DFT results

## SnNbPt2Se8 in P2/m
rVV10 results
lowest optical phonon at the zone centre (negative if imaginary): -88.17 cm⁻¹

## Pb2Zn3SeTe4 in I4mm
MACE-MPA-0 (machine-learned potential) results
lowest optical phonon at the zone centre (negative if imaginary): -123.2 cm⁻¹